Calculated properties

With r2SCAN ΔSCF on r2SCAN+rVV10 geometries, we obtain for a C atom (bonded to 3 H and N; 1.9 Å above the adsorbate-free surface's top heavy atom) of intact adsorbed SiMe3(NMe2) on clean β-Si$_{3}$N$_{4}$(0001) surface (surface concentration Γ = 0.67 nm⁻²) (remark: not checked against measurements; the surface is metastable, as it has a lower form; at best metastable, as a reacted form is lower) a core-level C 1s binding-energy shift (relative to C bonded to 3 H and N in gaseous SiMe3(NMe2)) of -0.19 eV, an initial-state part of the C 1s shift (relative to C bonded to 3 H and N in gaseous SiMe3(NMe2)) of 1.17 eV and a final-state (screening) part of the C 1s shift (relative to C bonded to 3 H and N in gaseous SiMe3(NMe2)) of -1.36 eV.
Calculations on V_In near the a-HfO$_{2}$/a-In$_{3}$GaZn$_{2}$O$_{8}$ interface (in the amorphous In$_{3}$GaZn$_{2}$O$_{8}$, 3.2 Å away from interface 1) with r2SCAN meta-GGA (remark: one site in one model; a metastable level in HSE06; the glass itself may hold the carrier; the same calculation in HSE06 missed its lab check) yield a transition level above valence band of amorphous In3GaZn2O8 (-1/-2) of 0.94 eV and a transition level above valence band of amorphous In3GaZn2O8 (-2/-3) of 0.62 eV.
With HSE06 hybrid DFT, we obtain for copper at the zinc position complexed with an oxygen-site vacancy in zincite (ZnO) (charge +2, spin 1/2, about Cs symmetry, nucleus: Zn with 4 O at 1.96 to 2.02 Å, 3.09 Å from the atom with the most spin, mean of 2 alike) (remark: the isotropic part lacks core polarization) an isotropic ⁶⁷Zn hyperfine coupling a of -1.93 MHz and an axial ⁶⁷Zn hyperfine coupling b (A∥ = a + 2b) of -0.22 MHz.
Calculations on an N dangling bond (backed by three Ga) near the interface of HfO$_{2}$ on GaN(0001) (1.1 Å into the GaN from interface 2, the N face, (000-1), of GaN against HfO2, total charge 0, reaction: N• + H2 → N-H + H) with r2SCAN + transition-state theory with a kT/h prefactor (remark: one path at one site in one model; the released atom ends up bonded, not free; not checked against measurements) yield a log10 of the zero-point-corrected reverse rate per second (at 125 °C) of 2.0 and a log10 of the zero-point-corrected reverse rate per second (at 400 °C) of 6.7.
With r2SCAN meta-GGA, we obtain for a Ga atom (with a share of the trapped electrons; neighbours O at 1.82, 1.85 and 1.89 Å; nearest metal In at 2.89 Å; 1.63 Å from the defect) at an O vacancy (charge 0; the missing O was bonded to 2 In and 1 Ga; nearest metals Ga at 1.6 Å, In at 1.7 Å, In at 2.2 Å, Zn at 3.8 Å and In at 3.9 Å) in amorphous In-Ga-Zn oxide (In:Ga:Zn = 2:1:1) (remark: such values missed their lab check; a learned potential made the glass) a quadrupole coupling C_Q of ⁷¹Ga of 16.3 MHz and a field-gradient asymmetry η of 0.67.
Calculations on an isolated nickel adatom at a B step on Ni(111) with transition-state theory on r2SCAN+rVV10 with RPBE's prefactor (remark: this method missed its lab check on barriers) yield a rate per path of hopping along the step's foot (25 °C) of 200000 s⁻¹, a rate per path of hopping along the step's foot (100 °C) of 5.1e+06 s⁻¹, a rate per path of hopping along the step's foot (250 °C) of 2e+08 s⁻¹ and a rate per path of hopping along the step's foot (400 °C) of 1.6e+09 s⁻¹.
With rev-vdW-DF2//r2SCAN+rVV10, we obtain for an inhibitor layer of aniline (bound by aniline → C6H6N* + H*, opening a bond of the surface) on dimerized (100) face of Si$_{0.5}$Ge$_{0.5}$ (2×1 reconstruction, every dimer atom singly H-terminated) (1.22 nm² surface unit cell) (remark: r2SCAN+rVV10 missed its lab check on layers' densities and losses; this layer may not form) a reaction energy per added molecule (from 0 to 0.8 per nm²) of -0.47 eV, a reaction energy per added molecule (from 0.8 to 1.6 per nm²) of -0.69 eV, a reaction energy per added molecule (from 1.6 to 2.4 per nm²) of -0.23 eV and a reaction energy per added molecule (from 2.4 to 3.3 per nm²) of -0.28 eV.
With rev-vdW-DF2, we obtain for Fe_i (intralayer) in free-standing monolayer 2H-MoTe$_{2}$ a most stable charge with Fermi level in mid gap of 0.00 e.